Calculations on Zn2CdSeTeS [Cm] with PET-OMat-S (machine-learned potential) yield a bulk modulus K of 49 GPa.